Simulation summary

Fe2Pd3 in Cmcm, collinear uudd ordering / hybrid DFT (HSE06) / density of states within about 0.4 eV of the Fermi energy 0.375 states/eV per atom / maximum site-projected spin moment 3.476 μ_B / ΔE vs. the FM-start solution 49.52 meV per Fe atom
Fr2AsOF5 in I4mm, under 6 GPa / hybrid DFT (HSE06) / unit-cell parameter a 5.988 Å / unit-cell edge length c 9.136 Å / density 6.407 g cm⁻³ / ⟨dNN⟩ 2.035 Å / d_max from As to its first coordination shell 1.796 Å / change in cell volume -19.76 %